Task: estimate the RPBE ΔSCF on r²SCAN+rVV10 geometries result for a surface Mo atom (bonded to H and 10 Mo, and to C of the adsorbate; level with the adsorbate-free surface's top heavy atom) beside intact adsorbed CoCp2 on adsorbate-free Mo (110) facet (at a coverage of 0.89/nm²) (remark: its lab check passed, but had no case like this; partly dissociated, with a bond stretched by over 18%).
Answer: Fermi-referenced Mo 3d5/2 XPS binding energy calibrated to a single measured peak 227.74 eV and Mo 3d5/2 binding energy shift relative to the substrate peak -0.16 eV

Task: estimate the HISS result for hydrogen interstitial (H_i) in a-In-Ga-Zn-O with In:Ga:Zn = 3:1:1 (S6 (168-atom structural model)) (remark: a learned potential made the glass; the activation energy is too high, to judge by measurements).
Answer: minimax barrier for long-range diffusion starting at the lowest-energy site, charge state +1 1.38 eV

Q: What does HSE06 on r²SCAN+rVV10 geometries give for layered hexagonal (held flat) Al0.67Sc0.33N with In on 16.7% of the cation sites (stress-free, one quasi-random Al24Sc16In8N48 cell) (remark: not checked against measurements)?
A: The valence band offset relative to the wurtzite phase (anion-aligned) is 1.08 eV and the shift of the conduction band minimum from its wurtzite-phase value, referenced to the anions is 0.18 eV.

Task: estimate the PBEsol ΔSCF on r²SCAN+rVV10 geometries result for an As atom (in AsH2; bonded to 2 H, and to Si of the surface) of reacted AsH3 (split into AsH2 (on Si) and H (on Si)) on bare Si(100), with buckled dimers (p(2×2)) (coverage 0.85 per nm²) (remark: its lab check passed, but had no case like this; its calibration, in a metal, may not carry over; other products may be lower).
Answer: As 3d5/2 binding energy (referenced to the vacuum level of the adsorbate-free surface, calibrated to one measured line) 46.38 eV

Task: estimate the PBEsol result for S on the Si site in cubic CoSi (P2₁3, cubic) (remark: not checked against measurements).
Answer: formation energy relative to the most stable S site in the extreme Co-rich limit, where a native defect has zero formation energy 0.00 eV, formation energy relative to the most stable S site in the extreme Si-rich limit, where a native defect has zero formation energy 0.00 eV and relative formation energy of S (most stable site = 0) at chemical potentials midway between the two limits 0.00 eV

Task: estimate the r²SCAN+rVV10//rev-vdW-DF2 result for the dissociation of adsorbed RuF into adsorbed Ru and F on Ru(0001) with 5.9 preadsorbed N atoms per nm² (lateral cell area: 1.02 nm²) (remark: the same calculation in rev-vdW-DF2 missed its lab check on clean surfaces' barriers; the layer rearranges into a higher form than its reference, and a lower one may exist).
Answer: forward barrier E_a,fwd, referenced to the adsorbed reactant 1.04 eV, reverse activation barrier from the separately adsorbed products 0.30 eV and difference in gas-referenced transition-state energy between the covered and clean surfaces (covered − clean) 0.63 eV

Task: estimate the DD-PBE0 on HSE06 geometries result for the F-P pair (F_C–P_Si) in 4H-SiC (4H polytype, charge +1, spin 1/2, on the hexagonal site of Si and the quasi-cubic site of C, about C1 symmetry, nucleus: Si with 3 C at 1.86 to 1.88 Å, with the most spin) (remark: the isotropic part lacks core polarization).
Answer: isotropic ²⁹Si hyperfine parameter A_iso -388 MHz and ²⁹Si dipolar hyperfine coupling T (A∥ = a_iso + 2T) -57.0 MHz

Q: What does r²SCAN + SOC + Boltzmann transport with a constant relaxation time give for orthorhombic Rh₂B (Pnma, orthorhombic) (after r2SCAN structural relaxation, unit cell with b < a < c) (remark: the same calculation in r2SCAN missed its lab check on Hall coefficients for a constant mean free path; a component's sign depends on the scattering that is assumed)?
A: The ordinary R_H at 295 K (H ∥ a, low-field limit, negative if electron-like) is -1.08 ×10⁻¹⁰ m³/C, the weak-field ordinary Hall coefficient at 295 K with the magnetic field along the b axis is -2.72 ×10⁻¹⁰ m³/C, the low-field ordinary Hall coefficient R_H at 295 K for B ∥ c is 1.84 ×10⁻¹⁰ m³/C and the direction-averaged ordinary low-field Hall coefficient R_H at 295 K (negative for electrons) is -0.654 ×10⁻¹⁰ m³/C.

Q: What does PBEsol give for C at the Σ13 (510)[001] STGB in fcc Cu (solute concentration at the boundary of 1 atom/0.98 nm²) (remark: only its sign in r2SCAN was checked against measurements)?
A: The ΔW_sep per solute atom (Rice-Wang), as-cleaved solute site, negative for embrittlement is -0.07 eV.

Q: What does r²SCAN+rVV10 give for the reaction MoCl5 → MoCl4* + Cl* on a-SiO₂ with 4.1 F/nm² (slab cell with a surface area of 1.45 nm²) (remark: one patch of a glass that a learned potential made; the slab has a lower form)?
A: The Bader charge on the reacting Si atom in the transition state is 3.24 e, the Bader charge on the reacting O atom in the transition state is -1.48 e, the Bader charge on the reacting Mo atom in the transition state is 2.13 e and the Bader charge on the reacting Cl atom in the transition state is -0.56 e.

Q: What does ωB97X-D3(BJ) give for the gas-phase reaction Hf(CH3)2Cp2 + C6H5OH → Hf(OC6H5)(CH3)Cp2 + CH4 (second reactant: a molecular model of a phenolic hydroxyl; surface modeled: an oxidised carbon mask, or a resist)?
A: The interatomic distance R(Hf-O) of the newly created bond in the first product is 1.99 Å, the BO_Mayer(Hf–O) of the new bond in product 1 is 0.94, the charge on Hf in the first product from Hirshfeld population analysis is 0.57 e, the length of the new hydrogen–carbon bond in the second reaction product is 1.10 Å and the Mayer's bond order for the new hydrogen-carbon bond in the second-listed product is 1.00.

Q: What does HSE06 give for the C-vacancy pair (C_O–Va_O) in monoclinic HfZrO₄ (Pc, monoclinic) (ordered alloy, lowest-energy configuration for each charge state) (remark: not checked against measurements)?
A: The formation energy change ΔE_form of the defect in charge state 0 for a -1.5% hydrostatic change in cell volume is 74 meV, the formation energy change ΔE_form of the defect in charge state 0 for a +1.5% hydrostatic change in cell volume is -74 meV, the strain-induced shift in formation energy under -2% in-plane biaxial strain on (001), charge state q = 0 is -59 meV, the strain-induced shift in formation energy under +2% in-plane biaxial strain on (001), charge state q = 0 is 2 meV, the change in defect formation energy at -1% strain under uniaxial stress along [100], charge state 0 is -98 meV and the change in defect formation energy at +1% strain under uniaxial stress along [100], charge state 0 is 88 meV.